First-principles data

Task: estimate the WC result for LiPd<sub>7</sub> (space group #225) (remark: doubtful).
Answer: density of states within about 0.4 eV of the Fermi energy 1.155 states/eV per atom

Q: What does PBEsol give for a neutral H vacancy (next to 1 Ce, 10 H and 3 Y) in Y2CeH9 (space group P-3m1) (36-atom cell, from the pure elements)?
A: The formation energy is 0.32 eV.

Task: estimate the LDA result for Sb substituting for W in TaWS<sub>4</sub> (space group #187) (1 in 4) (remark: doubtful: it includes the strain energy of another functional's geometry).
Answer: substitutional energy 4.82 eV

Task: estimate the PBE result for ordered Zr<sub>0.25</sub>Hf<sub>0.75</sub>O<sub>2</sub> (space group #21).
Answer: crystal density 7.326 g cm⁻³, nearest-neighbor distance averaged over all atoms 2.068 Å, a-axis lattice constant 5.674 Å, unit cell dimension b 10.63 Å, unit-cell edge length c 5.674 Å and mean bond length at the Hf site for 6-fold coordination 2.091 Å

Task: estimate the PBEsol result for a (10-10) film of MnPdGe (about 10 Å thick, with Ni for the outermost Pd).
Answer: density of states within about 0.2 eV of the Fermi energy 0.529 states/eV per atom, spin polarization near the Fermi level -38.56 % and maximum site-projected spin moment 3.584 Bohr magnetons

Q: What does PBEsol give for the (11-20) facet of ordered Sr<sub>0.25</sub>Ca<sub>0.75</sub>O (space group #166) (5.2 Å film)?
A: The E<sub>surf</sub> is 1.60 J/m².

Q: What does r2SCAN give for a neutral Ta-site vacancy in MgTa<sub>2</sub>O<sub>6</sub> (magnesium tantalate) (space group #31) (36-atom cell)?
A: The total spin magnetic moment of the cell is 5 Bohr magnetons and the maximum site-projected spin moment is 0.907 Bohr magnetons.

Q: What does PET-OMat-S (machine-learned potential) give for the (11-20) surface of Cd4HgSSe4 (space group R3m) (4.3 Å film)?
A: The E<sub>surf</sub> is 0.19 J/m².